Calculated properties

- reaction Ti(N(CH3)2)3(Cp)* → Ti(N(CH3)2)3* + (Cp)* on Si-terminated C54-TiSi2(111) precovered with 2.8 (Cp) per nm², cell cross-section 1.82 nm^2: r2SCAN+rVV10//rev-vdW-DF2 (remark: the same calculation in rev-vdW-DF2 missed its lab check on clean surfaces' barriers; it binds differently on the clean surface) difference in gas-referenced transition-state energy between the covered and clean surfaces (covered − clean) 2.15 eV
- reaction Ti(N(CH3)2)2Cl2* + H* → Ti(N(CH3)2)2Cl* + HCl* on Al-terminated γ-TiAl(110) precovered with 6.6 H per nm², cell cross-section 1.37 nm^2: rev-vdW-DF2 (remark: this method missed its lab check on clean surfaces' barriers; the layer has a lower arrangement that the search missed; the layer rearranges into a lower form than its reference; only an estimate, as no saddle converged) difference in gas-referenced transition-state energy between the covered and clean surfaces (covered − clean) -0.35 eV
- the reaction NiCp2* → Ni(Cp)* + (Cp)* on Ni/Si-terminated NiSi(111) precovered with 7.8 Ni per nm², 1.54 nm² cell: RPBE//rev-vdW-DF2 (remark: it binds differently on the clean surface; the clean surface's value is doubtful; the top lies below the separated reactants or products) difference in gas-referenced transition-state energy between the covered and clean surfaces (covered − clean) -1.95 eV
- HCHO* → CH2* + O* on Ru(0001) with 1.9 chd per nm², 1.59 nm² cell, chd: 1,3-cyclohexadiene: rev-vdW-DF2 (remark: this method missed its lab check on clean surfaces' barriers; the clean surface's cell may differ in width) difference in gas-referenced transition-state energy between the covered and clean surfaces (covered − clean) 0.00 eV
- reaction AlH3(N(CH3)3)* → AlH2(N(CH3)3)* + H* on Al-terminated θ-CuAl2(001) precovered with 2.2 Me-amd per nm², 1.83 nm² cell, Me-amd: N,N'-dimethylacetamidinate: RPBE//rev-vdW-DF2 (remark: the layer has a lower arrangement that the search missed; the layer rearranges into a higher form than its reference, and a lower one may exist; the clean surface's cell may differ in width) difference in gas-referenced transition-state energy between the covered and clean surfaces (covered − clean) 1.54 eV
- CH3CH2I* → CH3CHI* + H* on EtCp-precovered Ir(111) (1.9 EtCp/nm²), cell cross-section 1.61 nm^2: r2SCAN+rVV10//rev-vdW-DF2 (remark: the same calculation in rev-vdW-DF2 missed its lab check on clean surfaces' barriers; a reactant or product has no intact minimum; the clean surface's cell may differ in width) difference in gas-referenced transition-state energy between the covered and clean surfaces (covered − clean) 0.49 eV
- reaction SiHCl3* → SiCl3* + H* on Si-terminated NbSi2(10-12) precovered with 3.9 CH3O per nm², cell cross-section 1.53 nm^2: optB88-vdW//rev-vdW-DF2 (remark: the same calculation in rev-vdW-DF2 missed its lab check on clean surfaces' barriers; the saddle is mainly another motion than the bond's breaking; the clean surface's value is doubtful) difference in gas-referenced transition-state energy between the covered and clean surfaces (covered − clean) -0.11 eV
- reaction Si2H6* → 2 SiH3* on Si-terminated CoSi2(111) precovered with 0.7 iPr-dad per nm², 1.49 nm² cell, iPr-dad: 1,4-diisopropyl-1,4-diazabutadiene: rev-vdW-DF2 (remark: this method missed its lab check on clean surfaces' barriers; the clean surface's cell may differ in width) difference in gas-referenced transition-state energy between the covered and clean surfaces (covered − clean) -0.08 eV
- surface reaction SiH3N(CH3)2(a) → N(CH3)2(a) + SiH3(a) on Si-terminated NiSi2(111) with Ni preadsorbed at 15.6 atoms nm⁻², cell cross-section 1.15 nm^2: optB88-vdW//rev-vdW-DF2 (remark: the same calculation in rev-vdW-DF2 missed its lab check on clean surfaces' barriers; it binds differently on the clean surface; the clean surface's value is doubtful) difference in gas-referenced transition-state energy between the covered and clean surfaces (covered − clean) -0.46 eV
- the reaction CH2C* → CHC* + H* on Al-terminated Al3Ti(110) precovered with 10.7 C per nm², 1.4 nm² cell: RPBE//rev-vdW-DF2 (remark: the layer has a lower arrangement that the search missed; the surface itself rearranges; counts from the reactant's rearranged layer; may include a further rebuilding of the surface) difference in gas-referenced transition-state energy between the covered and clean surfaces (covered − clean) -1.27 eV
- reaction SiH2I2* → SiH2I* + I* on Si-terminated MnP-type RhSi(011) (axes b < a < c) precovered with 4.4 PF3 per nm², cell cross-section 1.58 nm^2: RPBE//rev-vdW-DF2 (remark: it binds differently on the clean surface) difference in gas-referenced transition-state energy between the covered and clean surfaces (covered − clean) 1.65 eV
- splitting of surface-bound SiH2I2 into adsorbed SiHI2 and one hydrogen adatom on the silicon-terminated (112) face of tetragonal WSi2 precovered with 6.4 bromine atoms per square nanometer, cell cross-section 1.24 nm^2: rev-vdW-DF2 (remark: this method missed its lab check on clean surfaces' barriers; the layer has a lower arrangement that the search missed; the surface itself rearranges; the layer rearranges into a higher form than its reference, and a lower one may exist; it binds differently on the clean surface) difference in gas-referenced transition-state energy between the covered and clean surfaces (covered − clean) 1.71 eV
- Co(CH2CHCH2)(CO)3* → Co(CH2CHCH2)(CO)2* + CO* on H-precovered (15.4 nm⁻²) Co/Si-terminated CoSi(100), cell cross-section 1.56 nm^2: rev-vdW-DF2 (remark: this method missed its lab check on clean surfaces' barriers; the clean surface's value is doubtful) difference in gas-referenced transition-state energy between the covered and clean surfaces (covered − clean) 1.28 eV
- reaction N2H4* → 2 NH2* on Rh(211) precovered with 1.7 (EtCp) per nm², cell cross-section 1.78 nm^2: rev-vdW-DF2 (remark: this method missed its lab check on clean surfaces' barriers; the clean surface's cell may differ in width) difference in gas-referenced transition-state energy between the covered and clean surfaces (covered − clean) 0.26 eV
- surface reaction Ni(CH2CHCH2)2(ads) → Ni(CH2CHCH2)(CH2CHCH)(ads) + H(ads) on Al/Ni-terminated NiAl(110) with 22.4 Ni adatoms per nm², cell cross-section 0.94 nm^2: optB88-vdW//rev-vdW-DF2 (remark: the same calculation in rev-vdW-DF2 missed its lab check on clean surfaces' barriers; the surface itself rearranges; it binds differently on the clean surface) difference in gas-referenced transition-state energy between the covered and clean surfaces (covered − clean) -2.26 eV
- surface reaction SiH2I2* → SiH2I* + I* on nickel-terminated δ-Ni2Si(100) (axes b < a < c) precovered with 13.4 silicon atoms/nm², cell cross-section 1.05 nm^2: r2SCAN+rVV10//rev-vdW-DF2 (remark: the same calculation in rev-vdW-DF2 missed its lab check on clean surfaces' barriers; the surface itself rearranges; the saddle is mainly another motion than the bond's breaking; it binds differently on the clean surface) difference in gas-referenced transition-state energy between the covered and clean surfaces (covered − clean) 2.11 eV
- decomposition of adsorbed SiH(CH3)3 to adsorbed SiH(CH3)2 and adsorbed CH3 on Mo(110) with 10.7 preadsorbed O atoms per nm², cell cross-section 1.12 nm^2: r2SCAN+rVV10//rev-vdW-DF2 (remark: the same calculation in rev-vdW-DF2 missed its lab check on clean surfaces' barriers; the layer has a lower arrangement that the search missed; a lower path, on which other bonds change too, may exist; the clean surface's value is doubtful; further bonds break past the saddle) difference in gas-referenced transition-state energy between the covered and clean surfaces (covered − clean) 0.41 eV
- reaction Ru(tmm)(CO)3* → Ru(CH2C(CH)CH2)(CO)3* + H* on Al-terminated RuAl(100) precovered with 22.3 Ru per nm², 1.61 nm² cell, tmm: trimethylenemethane: rev-vdW-DF2 (remark: this method missed its lab check on clean surfaces' barriers; the program warned about an electronic state; the search may have missed a lower arrangement of the layer; it binds differently on the clean surface) difference in gas-referenced transition-state energy between the covered and clean surfaces (covered − clean) -4.80 eV
- SiH4* → SiH3* + H* on F-precovered, Si-terminated Mo3Si(110) (17.7 F/nm²), cell cross-section 1.35 nm^2: r2SCAN+rVV10//rev-vdW-DF2 (remark: the same calculation in rev-vdW-DF2 missed its lab check on clean surfaces' barriers; the barrier may be too high, as the path starts above the reactants' lowest state; the surface itself rearranges; the layer rearranges into a higher form than its reference, and a lower one may exist; it binds differently on the clean surface) difference in gas-referenced transition-state energy between the covered and clean surfaces (covered − clean) 3.45 eV
- reaction Mo((CH3)3CN)2(N(CH3)2)2* → Mo((CH3)3CN)2(CH3NCH2)(N(CH3)2)* + H* on Si-terminated tetragonal MoSi2(112) precovered with 3.6 I per nm², cell cross-section 1.65 nm^2: RPBE//rev-vdW-DF2 (remark: it binds differently on the clean surface) difference in gas-referenced transition-state energy between the covered and clean surfaces (covered − clean) 0.83 eV